Simulation summary

[r2SCAN] HfSn₃O₈ (Cmmm), (100) slab: surface formation energy = 1.33 J m⁻²
[rev-vdW-DF2] TlBi(CO3)2 (P21): average volume per atom = 14.3 A^3/atom